DFT results

Formula & Symmetry & Theory & Result \\
\hline
Li$_{3}$AcAs$_{2}$ & P$\bar{3}$m1 & r2SCAN meta-GGA & compression modulus 51 GPa \\
Pd$_{2}$HfSe$_{2}$ & P$\bar{3}$m1 & r2SCAN meta-GGA & mean atomic volume 21 Å³/atom \\
LiVMoS$_{4}$ & Pmma & r2SCAN meta-GGA & compression modulus 65 GPa \\
Na3Li4Ag2As3 & Cc & r2SCAN+rVV10 & formation energy per atom -0.5 eV/atom \\
SrSn$_{3}$Nb$_{8}$O$_{24}$ & C2 & r2SCAN meta-GGA & density 5.57 g/cc; E$_{hull}$ (compound itself excluded from the hull) 10 meV atom⁻¹; cohesive energy 6.36 eV/atom \\
Ba$_{3}$Pt$_{7}$Ag$_{8}$(21$\bar{3}$0) surface & P$\bar{6}$2m & r2SCAN meta-GGA & γ$_{surf}$ 1.1 J/m^2 \\
Ni$_{15}$Zn$_{12}$Al$_{2}$As$_{2}$ & P2/m & r2SCAN meta-GGA & formation energy per atom -0.3 eV/atom \\
Li2HgAl2S5 & C2221 & r2SCAN meta-GGA & density 3.42 g/cc; E$_{hull}$ (compound itself excluded from the hull) 49 meV atom⁻¹; cohesive energy 3.74 eV/atom \\